Sc₄N₂Se₃ [C2/m, No. 12]
functional: DFT (LDA)
mean electron effective mass: 0.68 m_e

(010)-oriented Ca₃Ag₂Ge₄ surface [C2/m, No. 12], d_slab = 6.5 Å
functional: DFT (LDA)
density of states within about 0.2 eV of the Fermi level: 0.487 states/eV per atom

V₅Co [Cmmm, No. 65], neutral vanadium vacancy (Vac_V) (next to 4 Co and 4 V), 36-atom simulation cell
functional: r²SCAN+rVV10
density of states within about 0.4 eV of the Fermi level: 1.099 states/eV per atom

Ti₄WAl₂C₃ [R3m, No. 160], neutral W antisite on the Al site (W_Al) (next to 6 Al and 6 Ti), 40-atom simulation cell
functional: optPBE-vdW
density of states within about 0.4 eV of the Fermi level: 0.450 states/eV per atom

AgTl₂I₃ [R3̄, No. 148], Cl replacing I (Cl_I) (1-fold site), 1 in every 18 substituted
functional: DFT (PBEsol)
substitution energy: -0.26 eV

TaW₄Al₆ [Amm2, No. 38]
functional: PET-OMAD-S (machine-learned potential)
volume: 15.2 Å³/atom

Rb₂NaCuF₆ [Fm3̄m, No. 225], Zn replacing Cu (Zn_Cu), 1 in every 4 substituted
functional: DFT (r2SCAN)
remark: doubtful: two programs disagree under PBEsol
net spin moment of the cell: 7 μB

Pd₄Ge₄SeS₃ [P1, No. 1]
functional: DFT (r2SCAN)
volume: 17.6 Å³/atom

CaPtSi [P2₁3, No. 198]
functional: BEEF-vdW
density of states within about 0.4 eV of the Fermi level: 0.296 states/eV per atom

Pd₅BiSe [P4/mmm, No. 123]
functional: TM
density of states within about 0.4 eV of the Fermi level: 0.634 states/eV per atom

IrO2 [Pa-3], Zn substituting for Ir, 1 in 16
functional: DFT (PBEsol)
substitution energy: -1.00 eV

Nb₂Se₃ [P3m1, No. 156], nanosheet, thickness 1 layer
functional: DFT (LDA)
density of states within about 0.2 eV of the Fermi level: 0.483 states/eV per atom

Mn₂CoIrNi₅ [Cm, No. 8]
functional: MACE-MPA-0 (machine-learned potential)
volume: 11.8 Å³/atom

Hf2V3Rh [R-3m], Zr substituting for Hf, 1 in 8
functional: r²SCAN+SOC
remark: doubtful: the average over energy may be far from the value at the Fermi level itself, and can even change the other way
density of states within about 0.4 eV of the Fermi level: 0.814 states/eV per atom

Bi₂O₂Se [I4/mmm, No. 139], Te replacing Se (Te_Se), 12.5% Te substitution
functional: DFT (r2SCAN)
calculated widest gap near the Fermi level: 0.606 eV
calculated gap between filled and empty levels: 0.606 eV

TiNiCu₂, film with its surfaces parallel to the (001) planes, ~10 Å thick ({001} of the parent tetragonal lattice), outermost Cu replaced by Co
functional: optB86b-vdW
density of states within about 0.2 eV of the Fermi level: 0.675 states/eV per atom

NbTeBr₃ [P2/c, No. 13], neutral Nb antisite on the Te site (Nb_Te), 40-atom simulation cell, with respect to the elemental phases
functional: PET-OMat-S+D3(BJ) (machine-learned potential)
formation energy: 0.65 eV

(001)-oriented LaIrAl₂ surface [Cmcm, No. 63], d_slab = 11.0 Å
functional: DFT (PBEsol)
work function: 3.83 eV

Cu2MoTe4 [I-4], neutral Mo-on-Cu antisite, 35-atom cell, from the pure elements
functional: DFT (r2SCAN)
remark: doubtful: it includes the strain energy of another functional's geometry
formation energy: 1.14 eV

PbMnBr₄ [P2/m, No. 10]
functional: r²SCAN+rVV10
remark: doubtful
mean electron effective mass: 1.81 m_e

NbCo₃Al₂ [P4/mmm, No. 123]
functional: DFT (r2SCAN)
density of states within about 0.4 eV of the Fermi level: 0.520 states/eV per atom

BaSrCuGe [R3m], (11-20) surface, 6.5 Å film
functional: optB88-vdW
work function: 2.81 eV

Ti2NbPd [P4/mmm], (110) surface, 9.0 Å film
functional: r²SCAN+SOC
work function: 4.16 eV

Sc₄GeAs₂Se [P2/m, No. 10], Ti replacing Sc (Ti_Sc) (next to 3 As, 1 Ge and 2 Se), 12.5% Ti substitution
functional: DFT (r2SCAN)
density of states within about 0.4 eV of the Fermi level: 0.288 states/eV per atom